Simulation summary

Within r2SCAN meta-GGA, an O atom (bonded to 1 Ga and 3 Zn; 2.65 Å from the defect) at an O vacancy (charge +2; the missing O was bonded to 1 Ga and 3 Zn; nearest metals Ga at 2.2 Å, Zn at 2.7 Å, Zn at 2.8 Å, Zn at 2.8 Å and Zn at 3.1 Å) in amorphous Ga-Zn oxide (Ga:Zn = 1:1) (remark: not checked against measurements; a learned potential made the glass; includes a lasting rearrangement of the glass; without the cell's charged background, about 0.2 eV higher per unit of positive charge; with the core hole its sign may differ) is found to have an initial-state O 1s core-level binding energy shift relative to the O average in the defect-free film of 0.10 eV and an O 1s BE shift (initial state only, same atom, defective minus pristine) of 0.15 eV.

Within HSE06 ΔSCF on r²SCAN geometries, an O atom (of a hydroxyl; neighbours In at 2.08 Å (which has 5 O), In at 2.10 Å (5 O); H at 0.997 Å; 1.0 Å from the defect) at interstitial H (charge +1; as a hydroxyl; nearest metals Zn at 2.5 Å, In at 2.6 Å, In at 2.7 Å, In at 3.1 Å and Zn at 3.1 Å) in amorphous In-Zn-O with In:Zn = 2:1 (remark: a learned potential made the glass; includes a lasting rearrangement of the glass; without the cell's charged background, about 0.2 eV higher per unit of positive charge) is found to have a ΔBE(O 1s) relative to the O mean in the defect-free film of 1.07 eV.

Within ωB97M-V with measured sublimation enthalpies and rev-vdW-DF2's formation energy of the solid, the reaction 3/2 Ti(N(CH3)2)2Cl2(g) + 5 Al(C2H5)3(g) → TiAl(s) + 3 Al(N(CH3)2)(C2H5)2(g) + Al(C2H5)2Cl(g) + 1/2 TiCl4(g) + 7/2 C2H4(g) + 7/2 C2H6(g) (remark: this method missed its lab check) is found to have a ΔHr at 298 K of -0.24 eV.

Mn adatom on freestanding h-BN (monolayer) with a four-atom pore, made by removing one N and its three neighbours, with each of the 6 rim atoms capped by a single H (where it lands) was studied in r²SCAN+rVV10, where its r_min(Mn–H) equals 3.32 Å.

Within optB86b-vdW on r²SCAN geometries, a La dopant on a Ta site (La_Ta) in TaN (space group P-6m2) (remark: not checked against measurements; a structure wasn't relaxed in its final electronic state; may not be converged with the cell's size) is found to have a La impurity formation energy, referenced to bulk La and bulk Ta of 4.55 eV.

S on O's site near the interface of amorphous SiO2 on monolayer MoS2 (2.5 Å into the amorphous SiO2 from interface 2, at a site bonded to 2 Si) was studied in HSE06+D3(BJ) (remark: one site in one model), where its M_tot (spin) for charge state 0 equals 0.00 μ_B, its distance from the S atom to its nearest bonded neighbor, Si, in the 0 charge state equals 2.115 Å and its Q(S) from IAO analysis, charge state 0 equals -0.46 e.

Within r²SCAN+rVV10, a surface Ti atom (bonded to 5 O, and to O of the adsorbate; 0.9 Å below the adsorbate-free surface's top heavy atom; one of 2 alike) beside intact adsorbed W(CO)6 on bare anatase TiO2(101) (coverage 0.86 per nm²) is found to have a shortest Ti–O bond length of 1.78 Å, a Ti-O bond length (max) of 2.03 Å and a d(Ti–O_ads) of 2.57 Å.

the reaction SiH3OCH3* → CH3O* + SiH3* on Si-terminated HfSi(210) (axes b < c < a) was studied in rev-vdW-DF2 (remark: not checked against measurements), where its ΔEr (each adsorbed species calculated separately) equals -0.18 eV.

Within r²SCAN on HSE06 geometries, Al on La's site next to Y on La's site in hexagonal La2O3 (space group P-3m1) (charge -1, spin 1/2, about Cs symmetry, nucleus: Al with 4 O at 1.78 to 1.82 Å, 1 Y at 3.19 Å and 2 La at 3.24 Å, part of the defect, 3.19 Å from the atom with the most spin) (remark: the isotropic part lacks core polarization) is found to have a ²⁷Al isotropic hyperfine coupling constant of 15.7 MHz and a b(²⁷Al) = (A∥ − A_iso)/2 of 0.44 MHz.

Within r²SCAN+rVV10, a wurtzite AlN(0001) capacitor with shorted RuAl(110) electrodes (8 cation planes thick, CsCl-type RuAl strained to fit the film, abrupt single-domain model, polarized from bottom to top, with one N moved from the film's outermost layer into the electrode at the top interface, one per 83 Å², neutral cell, planes counted from the interface that the polarization points away from) (remark: not checked against measurements; the electrode is strained by up to 6.2%; an electrode reconstructed) is found to have a defect-induced band shift in cation layer 1 with respect to the Fermi level of -0.04 eV, a defect-induced band shift in cation layer 2 with respect to the Fermi level of -0.12 eV, a defect-induced band shift in cation layer 3 with respect to the Fermi level of -0.21 eV, a defect-induced band shift in cation layer 4 with respect to the Fermi level of -0.30 eV, a defect-induced band shift in cation layer 5 with respect to the Fermi level of -0.39 eV and a defect-induced band shift in cation layer 6 with respect to the Fermi level of -0.44 eV.

the aqueous cleavage of the Ge-O bond of Ge(OH)3-OGe(OH)3 (a cluster model of GeO2) by F⁻ (1 further explicit water, etchant at 1 mol/L, associative path) was studied in ωB97M-V/SMD//B3LYP-D4 (remark: this method missed its lab check; the change with temperature is unreliable; with so few waters the barrier may be far off), where its Gibbs free energy barrier at 80 °C (largest rise from the reactants or any preceding minimum) equals 61.7 kJ/mol and its log10 of the Eyring rate constant per bond (s⁻¹) at 80 °C and 1 M etchant equals 3.7.

The removal of one surface atom as AlBr(g) on Br/Al(100) with 9.4 Br atoms nm⁻² adsorbed on the originally clean surface (1.27 nm² cell) was studied in rev-vdW-DF2//r²SCAN+rVV10 (remark: not checked against measurements; a rebuilt layer, which a real surface needn't reach; an upper bound), where its lowest-energy removal cost among the sites examined, any ligands taken off the surface equals 1.88 eV.

Within HSE06 on r²SCAN geometries, substitutional C on the N site at a pure-screw threading dislocation (b = c) in AlN (space group P6_3mc) (Burgers vector [0001], line along [0001], lowest core structure found, one defect per 10.0 Å of line) (remark: the same calculation in r2SCAN missed its lab check in Si) is found to have an Eb to the dislocation (Eb > 0 attractive), EF − E_VBM = 1.8 eV of 3.77 eV and an Eb to the dislocation (Eb > 0 attractive), EF − E_VBM = 3.94 eV of 1.55 eV.

Within RPBE, Cl-on-Si substitution at the tetragonal-MoSi2(110)/Ru(0001) coincidence interface (one solute atom per 1.24 nm², matched at 7:19 surface cells, rotated by 4.2°, Ru strained by 1.6% and 1.3%) (remark: the same calculation in r2SCAN missed its lab check; an idealized interface, with no sites tried inside the Ru; the conductor would break within itself first) is found to have a solute-induced change in the work of separation per solute atom in the Rice-Wang model, solute on the MoSi2 side after fracture (negative = embrittling) of -3.34 eV.

the aqueous cleavage of the Si-Si bond of SiF2-Si on an edge of a ten-atom cage cut from silicon and capped with H, as on a (100) face (a cluster model of silicon) by acid hydrolysis with H3O⁺ (3 further explicit waters, etchant at 1 mol/L, associative path) was studied in ωB97M-V/SMD//B3LYP-D4 (remark: this method missed its lab check; no saddle was found, so a constrained structure stands in for it; probably too high, as the hydronium must stay beside the bond), where its electronic energy of the Si–O bond-forming first transition state with respect to the separated reactants equals 11.7 kJ/mol and its electronic energy of the third transition state relative to the separated reactants (Si-Si breaks) equals 58.8 kJ/mol.

Within PBEsol ΔSCF on r²SCAN geometries, the N-Zr pair (N_O–Zr_Ga) in beta-Ga2O3 (charge 0, on the O site with 4 Ga at 1.87 to 2.07 Å and the Ga site with 6 O at 1.94 to 2.07 Å, atom: N with 3 Ga at 1.86 to 2.00 Å and 1 Zr at 2.11 Å, part of the defect) (remark: such values missed their lab check) is found to have a N 1s BE shift referenced to the nitrogen-on-oxygen defect with charge -1 of 0.35 eV.

Within r²SCAN on HSE06 geometries, the Sr-vacancy pair (Sr_Hf–V_O) in ZrHfO4 (space group Pc) (polar orthorhombic phase, Hf and Zr in alternate (001) planes, charge -1, spin 1/2, on the O site with 2 Hf and 1 Zr at a mean 2.11 Å, about C1 symmetry, nucleus: Hf with 6 O at 2.03 to 2.22 Å, 3.59 Å from the atom with the most spin) is found to have an atomic spin population (Voronoi partitioning) of 0.158 electrons.

the wet-etch step in which aqueous F⁻ breaks the Hf-N bond of HfF3-NH2 (a surface cluster model of surface-oxidized hafnium nitride) (3 further explicit waters, etchant at 1 mol/L, a path on which the metal first binds the new group) was studied in ωB97M-V/C-PCM//B3LYP-D4 (remark: this method missed its lab check; the metal has fewer neighbors than in many solids, so may react far more easily than its film; the metal may hold too few waters; ωB97M-V's barriers on metals are below measured ones), where its Gibbs free energy barrier at 25 °C (largest rise from the reactants or any preceding minimum) equals 50.1 kJ/mol and its log10 of the Eyring rate constant per bond (s⁻¹) at 25 °C and 1 M etchant equals 4.0.

Within HSE06 hybrid DFT, a Ta dopant on a Zn site (Ta_Zn) in ZnMgO2 (space group Pmc2_1) (an ordered alloy) (remark: spin-orbit coupling matters here, and is left out; less sure for a partly filled d or f shell; a lower state may be missing; the host's gap may be too narrow) is found to have a (3+/2+) charge transition level above the VBM of 3.11 eV, a (3+/2+) charge transition level below the CBM of 0.76 eV, a (2+/+) charge transition level above the VBM of 3.42 eV and a (2+/+) charge transition level below the CBM of 0.45 eV.

SiMe3(NMe2) adsorbed on 4H-SiC(000-1), with one H on each top C atom (coverage 1.02 per nm², intact) was studied in rev-vdW-DF2//r²SCAN+rVV10 (remark: not checked against measurements), where its adsorption energy E_ads (negative = exothermic) equals -0.50 eV.

Within harmonic transition-state theory on RPBE//rev-vdW-DF2, the reaction Si3H8* + F* → SiH3SiH2SiH2* + HF* on Si/Ti-terminated C54-TiSi2(131) (axes a < b < c) (remark: only an estimate, as no saddle converged; further bonds break past the saddle) is found to have a common logarithm of the rate constant of the forward reaction in s⁻¹ per site, at 200 °C and unit coverages of -6.6, a common logarithm of the rate constant of the forward reaction in s⁻¹ per site, at 300 °C and unit coverages of -3.0 and a common logarithm of the rate constant of the forward reaction in s⁻¹ per site, at 400 °C and unit coverages of -0.5.

The etch step (*Si)SiBr3 + Cl2(g) → *SiCl + SiBr3Cl(g) (Cl2 breaking the last Si-Si back bond; once the site has reacted with 2 Br2) on Si(100)-(2×1), with one Br on each dimer atom (1.18 nm² cell) was studied in r²SCAN+rVV10 (remark: includes the strain of a crowded layer; its k-points omit Γ, so the gap may be too wide; may include the relief of strain in an etched pit), where its position of the slab's highest occupied electronic level after the step and loss of any gaseous product (vacuum level set to zero) equals -5.97 eV and its slab LUMO energy vs. vacuum after reaction, with any gas-phase product removed equals -4.46 eV.

Within r²SCAN+rVV10, one H2 molecule in a-SnO2 (at one cell's bottleneck, in a ring of 5 Sn and 5 O atoms, centred 1.66 Å from the nearest atom of the undisturbed glass, closest contact H to O 1.70 Å) (remark: a learned potential made the glass; for the intact gas, which may also react with the glass) is found to have a jump length across the barrier of 3.9 Å, a net displacement of the most displaced host atom in the barrier-crossing event of 0.5 Å, a saddle-point energy of that single hop relative to its higher-energy endpoint (lower-precision settings) of 0.34 eV and an ETS − E(deeper site) for that single hop at coarser settings of 1.02 eV.

a near-interface Si dangling bond with three O back-bonds at SiO2/Si(110) (4.3 Å into the amorphous SiO2 from interface 2, total charge 0, reaction: Si-H + H′2 → Si-H′ + HH′) was studied in HISS (remark: one path at one site in one model; a doubtful saddle; an unconfirmed saddle; the same calculation in HSE06 missed its lab check), where its transition state (TS) energy with the non-interacting neutral passivated defect and H2 gas molecule as the reference equals 2.86 eV.